DFT results

compound	symmetry	case	functional	remark	result
lone Ta adatom on H/Si(111) with every first-layer Si atom bearing one H	-	surface reactions not excluded	GGA-PBEsol	the same calculation in r2SCAN+rVV10 missed its lab check; it reacts with the surface, and a lower structure may well be missing	adatom binding energy Eb, free-atom reference (positive = bound) 5.74 eV
gas-phase reaction Mo(NMe2)6 + H2O → Mo(NMe2)5(OH) + HNMe2	-	-	PBE0-D3(BJ)	not checked against measurements; the barrier from the reactants' complex may be much higher	Δ‡H (one step, 298 K, from separated reactants) 189.6 kJ/mol; entropy of activation at 298 K and 1 bar (elementary step, from separated reactants) -158 J/(mol K)
CCHCHCHCCHO(ads) → CCHCHCHC(ads) + HCO(ads) on Ir(211)	-	-	harmonic transition-state theory on RPBE//rev-vdW-DF2	-	log10 of the forward rate coefficient in s⁻¹ at 200 °C 11.8; log10 of the forward rate coefficient in s⁻¹ at 300 °C 12.1; log10 of the forward rate coefficient in s⁻¹ at 400 °C 12.4; log10 of the reverse reaction rate per site in s⁻¹ at unit coverages and 300 °C 5.3
gaseous Sn(OH)⁻	-	triplet, anion of: hydroxotin	ωB97M-V//ωB97X-D3(BJ)	the singlet is spin-contaminated, so the true gap is probably about twice this	singlet–triplet electronic energy gap (ES − ET) 0.16 eV
bare Mo(110)	-	O atom (bonded to C and Hf) of intact adsorbed Hf(OMe)4, coverage 0.89 per nm²	r²SCAN on r²SCAN+rVV10 geometries	the hole is probably overscreened in this small cell	Bader charge on O in the core-hole state, including the charge of the hole -0.72 e; Bader electrons gained by the adsorbate upon core-hole creation (overestimates the charge transfer) 0.72
cubic In2O3	-	fluorine interstitial, charge state -1	HSE	-	F–O distance (4th to 6th nearest O atoms) 2.54 Å; F–O stretching force constant for the 4th to 6th nearest O atoms 3.4 eV/Å²
MgO	-	native oxygen interstitial, charge -1, spin 1/2, about D3d symmetry, nucleus: Mg with 6 O at 1.85 to 2.25 Å, 1.85 Å from the atom with the most spin, mean of 6 alike	r²SCAN on HSE06 geometries	this charge is never the stable one	²⁵Mg nuclear quadrupole coupling constant -19.0 MHz; Voronoi spin population of the atom -0.003 electrons
ZnInGaO4	R3m	Ca on Zn's site, ordered model, neutral, averaged over directions	PBEsol (partly with r²SCAN force constants) + T-matrix and Boltzmann transport	the same calculation in r2SCAN missed its lab check; the real, disordered material conducts heat much less well	threshold defect concentration (10% decrease in lattice thermal conductivity κ_lat, 300 K) 1.1e+20 per cm³
hcp Ru(0001) / 14.3 O atoms per nm² / CsCl-type RuAl(110) junction	-	listed bottom to top, 15:8 surface-cell match, strain ≤ 2%, close-packed rows parallel	r²SCAN + Landauer transport	this method missed its lab check on sharp joins of pure metals; an idealized interface; may not be converged; it has moments that may be an artifact; a lower structure may exist	spin-resolved specific resistance (spin up) 4.82 fΩ m²; spin-down RA product 4.77 fΩ m²
a-SiO2 (4.1 OH/nm²)	-	reaction O-H* + AlEt3 → O-AlEt2* + C2H6 (AlEt3 = triethylaluminium), 1.45 nm² surface unit cell	ωB97M-V//r²SCAN+rVV10	r2SCAN+rVV10 missed its lab check on barriers; one patch of a glass that a learned potential made; the slab has a lower form	activation energy from the adsorbed state 0.31 eV; transition-state energy referenced to the reactants at infinite separation -0.88 eV
gas-phase electron–TaF4(NCO) collision process yielding the TaF3(NCO)⁺ fragment ion, a neutral F atom and 2 free electrons	-	-	PBE0-D3(BJ)//ωB97X-D3(BJ)	not checked against measurements	thermochemical threshold at 0 K 12.96 eV
beta-N4Si3	-	vanadium incorporated on the silicon sublattice, total magnetization (μB): 0 for q = +1, 1 for q = 0	HISS	such values missed their lab check	vertical emission energy for recombination of a conduction band electron with the defect in charge state +1 4.67 eV; vertical photoionisation energy for electron release from charge state 0 6.25 eV; vertical luminescence energy for valence-band hole capture, initial defect charge 0 0.37 eV; vertical absorption energy for exciting a valence band electron to the defect at charge +1 1.95 eV